First-principles data

* bare GaP(110) surface, neutral As atom on P's site, in-plane supercell area 1.25 nm²: r²SCAN+rVV10 bond-averaged d(As–host) for As in the surface atomic layer 2.43 Å, mean As–host bond length d_avg at a site in the second atomic layer 2.42 Å, bond length averaged over all bonds from a third-atomic-layer As atom to the host lattice 2.43 Å, ⟨d(As–host)⟩, layer 4 2.42 Å, mean bond length ⟨d(As–host)⟩ for As at a site in the 6th atomic layer 2.42 Å
* non-crystalline In–Ga–Zn oxide with [In]:[Ga]:[Zn] = 3:1:1, O atom (neighbours Ga at 1.86 Å (which has 4 O), Zn at 2.06 Å (5 O), In at 2.34 Å (6 O), In at 2.48 Å (5 O)), quenched sample no. 6, free of defects, convolved with a 1 eV broadening function, energies calibrated on the observed peak of ZnO: r²SCAN with half a core hole (remark: such values missed their lab check; a learned potential made the glass) O K-edge onset energy (σ = 0.25 Mb) 531.65 eV, E_centroid (O K-edge XAS, 528–548 eV) 538.54 eV, location of the 1st of 3 maxima in the O K-edge absorption cross-section 534.4 eV, photon energy of O K-edge absorption peak 2 of 3 538.0 eV, oxygen K-edge NEXAFS peak position (3rd peak out of 3) 545.0 eV
* amorphous indium-gallium oxide (1:1 In:Ga), In atom (bonded to 6 O; 3.16 Å from the defect) at an O vacancy (charge +2; the missing O was bonded to 2 In and 1 Ga; nearest metals In at 1.9 Å, In at 2.3 Å, Ga at 2.6 Å, Ga at 3.1 Å and In at 3.2 Å): LAK on r²SCAN geometries (remark: such values missed their lab check, which had only other elements; a learned potential made the glass) ¹¹⁵In nuclear quadrupole coupling constant (C_Q) 229 MHz
* α-aluminum oxide, N_O, net spin moment: 1 μB for charge +2, 0 μB for charge +1: DD-r²SCAN (remark: the spin is unsure) generalised configuration coordinate offset ΔQ between the +2 and +1 charge states 1.77 amu^½ Å, maximum atomic displacement between charge states +2 and +1 0.28 Å
* monoclinic hafnia [P2_1/c, No. 14], v_O–v_O pair, on O bonded to 4 Hf at 2.20 Å on average and O bonded to 3 Hf at 2.08 Å on average, magnetization 0 μB per cell at charge +2 and 1 μB per cell at charge +1, not the lowest-energy form at charge +2: DD-r²SCAN + one-dimensional multiphonon theory with HSE06 coupling (remark: the pair isn't bound at some charges; other routes probably dominate; depends on where the coupling is taken; such values missed their lab check badly, and real capture can be far faster) direct non-radiative multiphonon capture cross-section for electrons at 300 K, defect initially in charge state +2 1.4e-21 cm²
* ruthenium [P6_3/mmc, No. 194], Zr randomly substituted for Ru, defect-to-lattice-site ratio 6.2:100: r²SCAN on PBEsol geometries density of states at the Fermi level 0.80 states/(eV atom)
* gaseous Zn(OMe)2, name: dimethoxozinc: G0W0@ωB97X-D3(BJ)//ωB97X-D3(BJ) negative of the energy of occupied level 1 relative to vacuum, counted from the highest, degenerate levels grouped 10.2 eV
* baddeleyite (zirconium dioxide), N_i, total spin moment of 1 μB in the 0 charge state and 0 μB in the -1 charge state, with a metastable structure in the 0 charge state: HISS (remark: one charge is never the lowest (negative U); this method missed its lab check) acceptor level (0/1-) above Ev 3.08 eV, acceptor level (0/1-) below Ec 3.05 eV
* h-boron nitride, C_B–Be_B pair, at the measured lattice, charge -1, spin 1/2, about Cs symmetry, nucleus: B with 3 N at 1.41 to 1.48 Å, 2.47 Å from the atom with the most spin: HSE e²qQ/h for ¹¹B 3.12 MHz, electric field gradient asymmetry parameter 0.24, atomic spin population (Voronoi partitioning) 0.082 electrons, s-projected spin magnetization within the atom's PAW sphere 0.003 electrons, p-projected spin magnetization within the atom's PAW sphere 0.045 electrons
* amorphous indium-zinc oxide (1:5 In:Zn), O atom (bonded to 1 In and 3 Zn at 1.97 to 2.13 Å) (the lower in coupling of 2 such), undefected host, quenched structure no. 6: r²SCAN with semicore states (remark: such values missed their lab check; a learned potential made the glass) C_Q (e²qQ/h) of ¹⁷O 2.08 MHz
* amorphous In-Ga-Zn oxide (In:Ga:Zn = 4:1:1), In atom (bonded to 6 O; 2.48 Å from the defect) at interstitial H (charge -1; as a hydroxyl; nearest metals Zn at 2.5 Å, In at 2.5 Å, In at 2.7 Å, In at 2.8 Å and In at 3.0 Å): LAK on r²SCAN geometries (remark: such values missed their lab check, which had only other elements; a learned potential made the glass; metals trap two of the electrons, and in HSE06 such forms are almost never as stable as charge +1; includes a lasting rearrangement of the glass) ¹¹⁵In nuclear quadrupole coupling constant (C_Q) -278 MHz
* the aqueous cleavage of the Si-H bond of SiH2(CH3)-H (a cluster model of hydrogen-rich SiC or SiCO) by OH⁻, 3 further explicit waters, etchant at 1 mol/L, associative path: ωB97M-V/C-PCM//B3LYP-D4 (remark: this method missed its lab check; the change with temperature is unreliable) lg(k/s⁻¹) per bond from Eyring theory at 80 °C and c(etchant) = 1 mol/L 2.5
* amorphous In-Zn oxide (In:Zn = 2:1), Zn atom (bonded to 4 O; 2.20 Å from the defect) at an O vacancy holding one H (charge +1; as H on metal; the missing O was bonded to 2 In and 2 Zn; nearest metals Zn at 2.2 Å, Zn at 2.3 Å, In at 2.3 Å, In at 2.6 Å and In at 3.0 Å): HSE06 on r²SCAN geometries (remark: such values missed their lab check; a learned potential made the glass) C_Q(⁶⁷Zn) 25.5 MHz
* hydrogen-terminated (100) surface of Si0.5Ge0.5 (2×1 reconstruction, one H per dimer atom), reaction Si-H* + SiH3(NiPr2) → Si-SiH3* + HNiPr2 (ligand exchange on a hydrogen-ended surface), in-plane supercell area 1.22 nm²: ωB97M-V//r²SCAN+rVV10 (remark: not checked against measurements; a higher saddle may lie on the way; one random arrangement of the alloy; the by-product is still bonded) reverse activation energy from the adsorbed products 0.51 eV
* wurtzite GaN [P63mc], Mn on Ga's site next to a vacancy of Ga, charge 0, spin 5/2, about Cs symmetry, nucleus: Mn with 4 N at 1.72 to 1.98 Å, part of the defect and with the most spin: PBEsol on HSE06 geometries (remark: transition-metal guests' couplings missed their lab check; may be spin-contaminated; not a gapped ground state in this method; the orbital term is left out, and may be large) isotropic part of the manganese-55 hyperfine interaction -51.8 MHz, axial hyperfine constant b(⁵⁵Mn) (A∥ = A_iso + 2b) -31.1 MHz
* initially unpassivated, dimerized silicon (100) in the buckled p(2×2) structure, after adsorbing 13.5 fluorine atoms per nm², removal of one surface atom as SiF3(g), 1.18 nm² slab cell: rev-vdW-DF2//r²SCAN+rVV10 (remark: not checked against measurements; a rebuilt layer, which a real surface needn't reach; an upper bound) removal energy at the easiest site found, with any ligands taken from the surface 2.68 eV
* MoSi2 (C11b) (211) twin boundary with Ru on Si sites, 0.85 nm² per solute atom: GGA-PBEsol (remark: not checked against measurements) Rice-Wang strengthening energy per solute atom (positive = strengthening, negative = embrittling), solute left at its as-cleaved site 1.17 eV
* a-In2O3, O atom (bonded to 2 In; to 3 In without the defect; 1.49 Å from the defect) at interstitial H (charge -1; as a hydroxyl; nearest metals In at 2.3 Å, In at 2.7 Å, In at 2.7 Å, In at 2.8 Å and In at 3.1 Å): r²SCAN (remark: not checked against measurements; a learned potential made the glass; it may ionize in a larger cell; metals trap two of the electrons, and in HSE06 such forms are almost never as stable as charge +1; includes a lasting rearrangement of the glass; without the cell's charged background, about 0.2 eV higher per unit of positive charge; with the core hole its sign may differ) initial-state chemical shift of the O 1s binding energy from its mean in the defect-free film -0.81 eV, initial-state O 1s core-level shift (CLS) from the same atom's binding energy in the pristine structure -0.94 eV
* amorphous TiSi2O6, one triplet O2 molecule, at one cell's lowest site, centred 3.11 Å from the nearest atom of the undisturbed glass, closest contact O to O 3.11 Å: rev-vdW-DF2 on r²SCAN+rVV10 geometries (remark: not checked against measurements; a learned potential made the glass; the search can miss sites where the gas takes an electron or reacts) energy of solution from the gas phase (negative if energetically favourable) -0.27 eV
* HfO2 (polar orthorhombic Pca2₁) doped with Gd on 12.5% of the cation sublattice and charge-balanced by vacancies on 3.12% of O sites, -2% biaxially strained (001) film, disorder represented by a single Hf28Gd4O62 SQS, concerted polarization flip, polar and spacer layers exchanging roles: r²SCAN+rVV10 (remark: this method missed its lab check; includes an atom's hop to another site; real films switch at far lower fields) homogeneous-switching coercive field from the path's steepest slope, forward 11.1 MV/cm, intrinsic switching field from the maximum slope of the energy path, backward 2.9 MV/cm
* diniobium nitride [P-31m, No. 162], vacancy-assisted Sb migration, substitutional on the Nb site, paired with V_Nb: optB86b-vdW on r²SCAN geometries (remark: not checked against measurements; the host rearranges differently round the pair and the lone vacancy) solute–vacancy binding energy (positive = attractive) 1.44 eV
* amorphous gallium-zinc oxide (1:5 Ga:Zn), Zn atom (bonded to 4 O; 2.84 Å from the defect) at an O vacancy holding one H (charge +1; as H on metal; the missing O was bonded to 1 Ga and 2 Zn; nearest metals Zn at 1.7 Å, Zn at 1.9 Å, Ga at 2.4 Å, Zn at 2.8 Å and Zn at 2.8 Å): HSE06 on r²SCAN geometries (remark: such values missed their lab check; a learned potential made the glass) C_Q(⁶⁷Zn) 21.2 MHz
* CaCu9Cd2 [P4/mbm, No. 127], after r2SCAN structural relaxation: LAK + Boltzmann transport with a constant mean free path (remark: not checked against measurements) transverse orbital magnetoresistance Δρ/ρ at Bλ = 100 T nm (averaged over three axes) 8.5 %, transverse orbital magnetoresistance Δρ/ρ at Bλ = 1000 T nm (averaged over three axes) 120 %, longitudinal orbital magnetoresistance Δρ/ρ at Bℓ = 100 T nm, averaged over three axes 4.7 %, longitudinal orbital magnetoresistance Δρ/ρ at Bℓ = 1000 T nm, averaged over three axes 45 %
* disilicon dinitride oxide [Cmc2_1, No. 36], Cr_Si, charge -1, spin 3/2, about C1 symmetry, nucleus: N with 2 Si at 1.67 to 1.68 Å and 1 Cr at 1.91 Å, 1.91 Å from the atom with the most spin: HSE principal component of A(¹⁴N) with the smallest absolute value -3.56 MHz, intermediate-magnitude principal value of the ¹⁴N hyperfine tensor -4.89 MHz, largest-magnitude principal value of the ¹⁴N hyperfine tensor -5.58 MHz, core polarisation term of the ¹⁴N isotropic HFCC -0.06 MHz
* Nb substituting for W in amorphous W64B20N16, averaged over sites: RPBE on r²SCAN geometries (remark: not checked against measurements; a learned potential made the glass) substitution energy relative to bulk Nb and bulk W -0.51 eV
* heavily Mg-doped 4H-SiC (P6_3mc) with 6.25% substitution on the C sublattice (3.0×10²¹ cm⁻³), periodic array of neutral dopants, site beside 4 Si (quasi-cubic), at the undoped r2SCAN lattice, site symmetry 1, no spin-orbit coupling: r²SCAN (remark: not checked against measurements; the structure may be peculiar to so small a cell; another form is close in energy, and other methods may prefer it; one dopant per cell can't show mixed charge states) number of free carriers each dopant contributes to the host bands 0.00
* wurtzite AlN [P63mc], Zn on Al's site next to Zn on Al's site, charge -1, spin 1/2, about Cs symmetry, nucleus: Zn with 4 N at 1.97 to 2.10 Å, part of the defect, 2.1 Å from the atom with the most spin: PBEsol on HSE06 geometries quadrupole coupling constant of ⁶⁷Zn 26.7 MHz, atomic spin population (Voronoi partitioning) 0.057 electrons
* 4H-silicon carbide, O_C–B_Si pair, 4H polytype, charge +1, Cs symmetry, local vibrational mode: the 2nd highest of 2, mostly of atoms other than the defect's B and O, in a phonon gap: r²SCAN (remark: its lab check passed, but had no case like this) Δω_harm (¹¹B→¹⁰B at defect B) 1.6 cm-1, isotopic shift Δω in the harmonic approximation (¹³C relative to ¹²C at a site 1.64 Å from the B of the defect) -10.0 cm-1
* Ga dangling bond with two As and one O back-bond near the Al2O3/cation-terminated In0.5Ga0.5As(001) interface, 0.5 Å into the In0.5Ga0.5As from interface 2, the lower cation-terminated (001) face of In0.5Ga0.5As against Al2O3, total charge 0, reaction: Ga• + H2 → Ga-H + H: LC-ωPBE (remark: one path at one site in one model; not checked against measurements) asymptotic reaction energy (separated reactants to separated products) 1.19 eV
* ferroelectric Pca2_1 Hf0.5Zr0.5O2(001) film sandwiched between W(110) electrodes under short-circuit conditions, film of 8 cation layers, cation-ordered alloy, lattice-matched bcc W, sharp interfaces and one domain, cubic fluorite as the P = 0 reference, first metal plane of the top electrode made of Ti: RPBE on r²SCAN+rVV10 geometries (remark: not checked against measurements; a band edge is near the Fermi level in r2SCAN+rVV10, so carriers may spill into the film; electrons in the film probably pin an interface's barrier) difference in average electron barrier height of the two interfaces (polarization up minus down) -0.70 eV
* 2H-MoSe2 (P63/mmc) substitutionally doped with osmium to 6.7×10²⁰ cm⁻³ (4.17% of the molybdenum sites), bulk layered crystal, periodic neutral dopants, undoped r2SCAN+rVV10 lattice, site symmetry mm2, no SOC: HSE06 on r²SCAN+rVV10 geometries (remark: not checked against measurements; another form is close in energy, and other methods may prefer it) shift of the lowest VBM sublevel (doped − undoped) -0.080 eV, spectral weight w of the lowest-lying state split from the VB edge 86 %, energy of the second-lowest VBM-derived level in the doped crystal relative to the undoped VBM 0.202 eV, spectral weight carried by the second-lowest component of the split valence band maximum 11 %
* perovskite cell of 8 SrTiO3 units with co-substitution of 2 Sr by Nd and 2 Ti by Al, one SQS model, zero stress, Cm phase, pseudocubic setting a ≤ b ≤ c, monodomain state at 0 K, mechanically clamped: r²SCAN+rVV10 with PBEsol's Born charges and ε∞ (remark: this method missed its lab check; functionals disagree on whether it's polar; seems to include a switch that may be irreversible; the cell is polar, so this may be a frozen ferroelectric's response; omits the quantum motion that keeps real SrTiO3 non-polar) large-signal permittivity along a over ±1 MV/cm 127, induced polarization P_ind (1 MV/cm, E ∥ a, stiffer sense) 8.90 μC cm⁻², energy-storage density W at E = 1 MV/cm (E ∥ a, stiffer sense) 3.58 J/cm³, induced polarization P_ind (1 MV/cm, E ∥ a, softer sense) 13.38 μC cm⁻², energy storage density at 1 MV/cm along the a axis, in the softer sense 3.76 J/cm³